[RPBE//r2SCAN+rVV10] Si(111) with every top Si atom bearing a single H, etch step (*Si)GeBr3 + Br(g) → *Si• + GeBr4(g) (Br• breaking the last Ge-Si back bond, from the Ge side), cell area 1.15 nm² (remark: r2SCAN+rVV10 missed its lab check on barriers; a barrierless path may exist; semilocal DFT tends to lower or remove radicals' barriers; without the halogen atom's spin-orbit coupling): transition-state energy (relative to the separated reactants) = 0.41 eV
[r2SCAN meta-GGA] Ni2Si (space group Pnma), Cr in solid solution, chemical-potential range limited by precipitation of the pure elements or by vacancies forming spontaneously, without other compounds as competing phases (remark: this method missed its lab check): equilibrium activation energy of diffusion by Ni vacancies, from its most stable site (Ni-rich) = 3.07 eV, equilibrium activation energy of diffusion by Ni vacancies, from its most stable site (Si-rich) = 1.83 eV
[RPBE//rev-vdW-DF2] Zr(MeCp)(CH3) adsorbed on Al-terminated D023-ZrAl3(110) (remark: the same calculation in rev-vdW-DF2 missed its lab check): formation energy (against Zr(s), CH4(g) and H2(g)) = 6.00 eV
[HISS] C (space group Fd-3m), Cl on C's site, net spin 3 μB at charge 0 and 2 μB at charge -1 (remark: the spin is unsure; such barriers missed their lab check, and real ones can be far lower): Marcus capture barrier (electron capture at charge 0) = 0.48 eV
[r2SCAN ΔSCF on r2SCAN+rVV10 geometries] amorphous SiO2 with 4.1 OH per nm², C atom (in a molecule with no bond to the surface; bonded to N and 3 C) of intact adsorbed tBuNH2, coverage 0.69 per nm² (remark: not checked against measurements; one small patch, and a learned potential made the glass; the surface is metastable, as it has a lower form; at best metastable, as a reacted form is lower): core-level C 1s binding-energy shift (relative to C bonded to N and 3 C in gaseous tBuNH2) = -0.03 eV, initial-state part of the C 1s shift (relative to C bonded to N and 3 C in gaseous tBuNH2) = 0.69 eV, final-state (screening) part of the C 1s shift (relative to C bonded to N and 3 C in gaseous tBuNH2) = -0.72 eV
[r2SCAN+rVV10//rev-vdW-DF2] H elimination from adsorbed SiH3N(CH3)2 to adsorbed SiH2N(CH3)2 on Si-terminated PtSi(011) (lattice axes b < a < c) carrying 17.7 Pt/nm², A = 1.58 nm² (remark: the same calculation in rev-vdW-DF2 missed its lab check on clean surfaces' barriers; an adsorbed state may be short-lived; it may split as it lands; the saddle has no imaginary mode on a rigid slab): activation barrier from the adsorbed reactant = 0.01 eV
[G0W0@ωB97X-D3(BJ)//ωB97X-D3(BJ)] gaseous Zn(CF3), name: (trifluoromethyl)zinc (remark: not checked against measurements): binding energy of occupied level 1 (counted from the highest, with levels of like energy grouped) = 8.5 eV, binding energy of occupied level 2 (counted from the highest, with levels of like energy grouped) = 11.1 eV, binding energy of occupied level 3 (counted from the highest, with levels of like energy grouped) = 12.0 eV, binding energy of occupied level 4 (counted from the highest, with levels of like energy grouped) = 14.7 eV, binding energy of occupied level 5 (counted from the highest, with levels of like energy grouped) = 15.3 eV, binding energy of occupied level 6 (counted from the highest, with levels of like energy grouped) = 16.3 eV
[LAK on r2SCAN geometries] amorphous In-Ga-Zn oxide (In:Ga:Zn = 1:3:2), Zn atom (bonded to 4 O; 2.63 Å from the defect) at interstitial H (charge +1; as a hydroxyl; nearest metals Ga at 2.4 Å, Zn at 2.6 Å, In at 3.0 Å, Ga at 3.1 Å and Zn at 3.3 Å) (remark: such values missed their lab check; a learned potential made the glass): quadrupole coupling C_Q of ⁶⁷Zn = 15.0 MHz
[ωB97M-V//ωB97X-D3(BJ)] the gas-phase dissociative electron attachment e⁻ + TeH(NiPr2) → TeH⁻ + NiPr2 (remark: not checked against measurements): thermochemical threshold energy at 0 K = -0.39 eV
[r2SCAN meta-GGA] amorphous Ga-Zn oxide (Ga:Zn = 2:1), O atom (bonded to 2 Ga and 1 Zn; 2.20 Å from the defect) at an O vacancy holding one H (charge +1; as H on metal; the missing O was bonded to 2 Ga and 1 Zn; nearest metals Ga at 1.9 Å, Zn at 2.0 Å, Ga at 2.5 Å, Ga at 2.5 Å and Zn at 3.5 Å) (remark: not checked against measurements; a learned potential made the glass; includes a lasting rearrangement of the glass; without the cell's charged background, about 0.2 eV higher per unit of positive charge; with the core hole its sign may differ): initial-state O 1s binding-energy shift (relative to its element's mean in the defect-free film) = 0.23 eV, initial-state O 1s binding-energy shift (relative to the same atom without the defect) = 0.86 eV
[optB86b-vdW on r2SCAN geometries] TiSi2 (space group Fddd), Be migration by the vacancy mechanism, on Si's site, paired with a vacancy of Si, axes a < b < c (remark: not checked against measurements; activation energies built on it missed their lab check): migration barrier (in all three dimensions) = 0.66 eV, top of the highest hop in which the guest moves (above the lowest guest-vacancy pair) = 0.66 eV
[DD-r2SCAN] monoclinic HfO2 (space group P21/c), Sn on Hf's site next to interstitial H, net spin 1 μB at charge 0 and 0 μB at charge -1, in a metastable form at charge 0 (remark: one charge is never the lowest (negative U); it has rearranged away from the named sites; such values missed their lab check): vertical emission energy if radiative (electron capture at charge 0) = 1.46 eV, vertical photoionization energy (electron release from charge -1) = 5.15 eV
[HSE06 on r2SCAN geometries] MgZnO2 (Pmc21) with Cl on 3.12% of the O sites (1.3×10²¹ cm⁻³), ordered alloy, periodic array of neutral dopants, site beside 2 Mg and 2 Zn, at the undoped r2SCAN lattice, site symmetry m, no spin-orbit coupling (remark: not checked against measurements; another form is close in energy, and other methods may prefer it): Fermi level above the conduction band edge (undoped host with as many electrons in jellium) = 1.144 eV
[r2SCAN+rVV10//rev-vdW-DF2] HCl on Cl/Mo(321) at an Cl precoverage of 7.2 atoms/nm², A = 1.11 nm² (remark: the same calculation in rev-vdW-DF2 missed its lab check on clean surfaces): adsorption energy (negative if bound) = -0.27 eV
[optB88-vdW//rev-vdW-DF2] the reaction H2* → 2 H* on Si-terminated CoSi2(111) precovered with 9.9 Cl per nm², 1.12 nm² cell (remark: the same calculation in rev-vdW-DF2 missed its lab check on clean surfaces' barriers; the layer has a lower arrangement that the search missed; the barrier may be too high, as the path starts above the reactants' lowest state; the surface itself rearranges; counts from the reactant's rearranged layer; the top may be too high, as its layer is in a higher form than the reactant's; may include a further rebuilding of the surface; DFT didn't follow the whole path; the clean surface's value is doubtful): energy of the transition state less that on the clean surface, both relative to the gas = 0.98 eV
[optB88-vdW//rev-vdW-DF2] Rh(CO)2 on Al/Rh-terminated RhAl(110) with 5.9 preadsorbed Al(CH3) per nm², A = 1.01 nm² (remark: the same calculation in rev-vdW-DF2 missed its lab check on clean surfaces): formation energy (against Rh(s), CH4(g), H2O(g) and H2(g)) = 1.93 eV, change in adsorption energy from the clean surface (positive if weaker) = -0.14 eV